Simulation summary

r2SCAN predicts that TiAgAl2 (P4mm) has an atomic volume of 16.3 Å^3/atom.

HSEsol gives HgP$_{2}$ (P4$_{3}$2$_{1}$2, no. 96) a computed min. direct gap of 1.955 eV.

PBEsol predicts that MnSn$_{2}$Te$_{4}$ (C2/m, no. 12) has a minimum nearest-neighbour distance of 2.711 angstrom.

EAM (force field) gives CuAlW$_{5}$Ti (Pmm2, no. 25) a formation energy referenced to the P$\bar{4}$m2 phases of TiW$_{5}$Al$_{2}$ and TiW$_{5}$Cu$_{2}$ of -0.294 meV/atom.

r2SCAN+rVV10 predicts that a (100)-oriented surface of alpha-cristobalite germanium oxide (P4$_{1}$2$_{1}$2, no. 92) (film thickness 7.5 Å) has a surface energy σ of 0.68 J/m².

TASK predicts that a phosphorus-for-selenium substitution (PSe) (next to 2 Hf and 1 Ti) in ordered Hf$_{0.75}$Ti$_{0.25}$S$_{1.25}$Se$_{0.75}$ (Cm, no. 8) (1/9 substitution) has a computed largest spacing between adjacent energy levels near the Fermi level of 0.891 eV and a computed energy of the lowest unoccupied state relative to the highest occupied state of 0.000 eV.

r2SCAN predicts that a (110)-oriented surface of Zn$_{4}$CoHf$_{5}$ (P4/mmm, no. 123) (film thickness 4.6 Å) has a work function φ of 4.15 eV.

r2SCAN predicts that ZnCu$_{6}$Pt$_{5}$ (Immm, no. 71) has an enthalpy of formation of -0.22 eV/atom.

r2SCAN gives Ge$_{3}$Te$_{4}$ (C2/m, no. 12) a DOS within ~0.4 eV of E$_{F}$ of 0.399 states/eV per atom.

HSE06 predicts that a (001)-cut slab of VHfO$_{4}$ (t$_{film}$ ≈ 10 Å, surface ∥ parent {110}_tet, S replacing the outermost O) (remark: doubtful: the k-mesh, or the interpolation on it, may be too coarse) has a work function φ of 7.10 eV.

HSE06 predicts that a (11$\bar{2}$0)-oriented surface of CdKSbCl$_{6}$ (P312, no. 149) (film thickness 10.3 Å) has a valence band maximum below the vacuum level of 7.60 eV.

r2SCAN gives BaAl$_{2}$S$_{4}$ (barium thioaluminate) (Cccm, no. 66) a m$_{e}$* of 0.69 m0.

LDA gives Nb substituting for Ta in TaIrCo (P63/mmc) (8.33% Nb) a DOS within ~0.4 eV of E$_{F}$ of 0.682 states/eV per atom.

HSE12s predicts that a two-dimensional crystal of ordered WSe$_{0.5}$Te$_{1.5}$ (Pmc2$_{1}$, no. 26) (number of layers: 3) (remark: doubtful) has a CBM depth below vacuum of 3.44 eV.

PET-MAD-S 1.6 (machine-learned potential) predicts that Nb$_{2}$ScLuSi$_{2}$ (P4mm, no. 99) has a formation energy referenced to the P4/nmm phases of ScNbSi and LuNbSi of 4.449 meV/atom.

HSE06 predicts that a bismuth-for-tin substitution (BiSn) in ZrSn$_{2}$F$_{8}$ (C2/m, no. 12) (1/6 substitution) (remark: doubtful: it includes the strain energy of another functional's geometry) has a substitution energy of 1.58 eV.